| Formula | Symmetry | Case | Functional | Result | experimental value |
|---|---|---|---|---|---|
| Zr4PdNi | I422 | - | DFT-r2SCAN | crystal density 7.621 g/cm3; average nearest-neighbor distance 2.758 Å; lattice parameter a 6.599 Å; c-axis lattice parameter 5.303 Å; average distance from the Pd site to its 10 nearest neighbors 2.779 Å | - |
| Cu-Rh-Al compound CuRhAl$_4$ | Cmmm, orthorhombic | - | DFT-r2SCAN | crystal density 5.395 g/cm3; average nearest-neighbor distance 2.601 Å; lattice parameter a 4.541 Å; b-axis lattice constant 8.099 Å; c-axis lattice parameter 4.593 Å; average distance from the Cu site to its 14 nearest neighbors 2.819 Å | - |
| InAl$_3$BN$_5$ | Cm, monoclinic | - | DFT-HSE06 | crystal density 4.505 g/cm3; average nearest-neighbor distance 1.791 Å; lattice parameter a 10.08 Å; b-axis lattice constant 3.058 Å; c-axis lattice parameter 7.542 Å; β angle of the conventional unit cell 118.7 ° | - |
| AcFeO$_6$Cl | P312, trigonal | - | DFT-r2SCAN | crystal density 5.902 g/cm3; average nearest-neighbor distance 1.943 Å; lattice parameter a 5.016 Å; c-axis lattice parameter 5.350 Å; average distance from the Cl site to its 6 nearest neighbors 1.917 Å | - |
| TeO$_2$ (tellurium dioxide) | C2, monoclinic | - | rev-vdW-DF2 | crystal density 5.844 g/cm3; average nearest-neighbor distance 1.932 Å; lattice parameter a 7.225 Å; b-axis lattice constant 4.678 Å; c-axis lattice parameter 5.384 Å; β angle of the conventional unit cell 94.45 ° | TeO2 (phase not stated): density 5.91 g/cm³ (one of two forms listed, form not named) |
| Zr$_2$Pt$_3$SSe$_9$ | Cm, monoclinic | - | HSE06+D3 | crystal density 7.361 g/cm3; average nearest-neighbor distance 2.510 Å; lattice parameter a 22.33 Å; b-axis lattice constant 3.705 Å; c-axis lattice parameter 8.421 Å; β angle of the conventional unit cell 102.0 ° | - |
| Zr4ZnCd | P4/nmm | - | DFT-PBEsol | crystal density 7.341 g/cm3; average nearest-neighbor distance 2.988 Å; lattice parameter a 3.080 Å; c-axis lattice parameter 25.89 Å; mean first-shell distance at the Zr site 3.135 Å | - |
| In$_2$N (indium nitride) | P6$_3$mc, hexagonal | - | DFT-r2SCAN | crystal density 7.792 g/cm3; average nearest-neighbor distance 2.382 Å; lattice parameter a 3.402 Å; c-axis lattice parameter 10.36 Å; average distance from the In site to its 3 nearest neighbors 2.387 Å | - |
| B2 IrAl | - | uniaxial strain ∥ [001]: +0.75% | DFT-r2SCAN | crystal density 13.53 g/cm3; average nearest-neighbor distance 2.595 Å; minimum distance from Ir to its nearest neighbors 2.595 Å; largest Ir–ligand distance in the first coordination shell 2.595 Å; strain averaged over the two transverse directions -0.233 % | unstrained IrAl (Pm-3m): density 13.709 g/cm³ (X-ray) |
| Ag$_2$HfSO$_6$ | R3, rhombohedral | - | DFT-HSE06 | crystal density 6.972 g/cm3; average nearest-neighbor distance 1.848 Å; lattice parameter a 5.125 Å; c-axis lattice parameter 16.41 Å; average distance from the S site to its 6 nearest neighbors 1.671 Å | - |
| Pd-Al compound Pd$_5$Al | Cmmm, orthorhombic | - | DFT-r2SCAN | crystal density 10.58 g/cm3; average nearest-neighbor distance 2.688 Å; lattice parameter a 3.869 Å; b-axis lattice constant 11.46 Å; c-axis lattice parameter 3.958 Å; average distance from the Pd site to its 12 nearest neighbors 2.750 Å | - |
| Ir$_8$Si (iridium silicide) | I4/mmm, tetragonal | - | DFT-r2SCAN | crystal density 20.57 g/cm3; average nearest-neighbor distance 2.667 Å; lattice parameter a 8.086 Å; c-axis lattice parameter 3.866 Å; average distance from the Ir site to its 12 nearest neighbors 2.709 Å | - |